Task: estimate the GGA-PBE result for β-Si₃N₄ (+0.5% uniaxial deformation along [0001]).
Answer: lattice constant a 7.654 Å, lattice constant c 2.940 Å, density 3.124 g/cm³, mean distance to the nearest neighbour 1.744 Å, shortest distance from Si to its first shell of neighbours 1.742 Å and longest distance from Si to its first shell of neighbours 1.752 Å
In experiments on unstrained Si3N4 (β, P63/m), a = 7.606 Å and the density is 3200 kg/m³.

Task: estimate the GGA-PBE result for W₃N₈ (Cmmm, no. 65) ((100) biaxial strain, ε = -0.5%).
Answer: volume 12.2 Å³/atom

Task: estimate the GGA-PBE result for HfTi₅N₆ (C2/m, no. 12) ((010) biaxial strain, ε = +1.6%).
Answer: density of states within about 0.4 eV of the Fermi level 0.408 states/eV per atom

Q: What does GGA-PBE give for ordered Ge₀.₂₅Si₀.₇₅ (P3, no. 143)?
A: The volume is 21.3 Å³/atom.

Q: What does PET-OMAD-S (machine-learned potential) give for BaIn₂ (P4/nmm, no. 129) (-1.5% uniaxial deformation along [110])?
A: The volume is 32.9 Å³/atom.

Task: estimate the GGA-PBEsol result for GaP (R-3m, no. 166).
Answer: calculated band gap 0.69 eV
In experiments on GaP (zincblende, F-43m), the band gap is 2.25 eV (indirect).

Q: What does GGA-PBEsol give for MgZnO2 (R3m) (-0.75% biaxial strain in the (10-10) plane)?
A: The lowest optical phonon at the zone centre (negative if imaginary) is 113.3 cm⁻¹.

Q: What does DFT-LDA give for Al₂Pb (Fm-3m, no. 225)?
A: The energy of formation is 0.45 eV/atom.